Crystal & Space group & Theory & Lowest optical phonon frequency at Γ (imaginary shown as negative) [cm-1] \\
\hline
Co$_{3}$PdSi$_{4}$ (cobalt palladium silicide) & R3 & GFN1-xTB (tight binding) & 121.2 \\
CaLaFe2O6 & Fm-3m & DFT (PBE) & -158.4 \\
D022 NbAl$_{3}$ & - & DFT (PBE) & 161.1 \\
Ga$_{3}$SbN$_{4}$ & P3m1 & GFN1-xTB (tight binding) & -80.49 \\